Simulation summary

[PBE] fluorite-type CoSi2, Ge_Si defect, 1 of 16 replaced: mean density of states in a window of roughly ±0.4 eV centred on E_F = 0.368 states/eV per atom
[LDA] CaCo2O4 [Cmcm]: mean density of states in a window of roughly ±0.4 eV centred on E_F = 0.607 states/eV per atom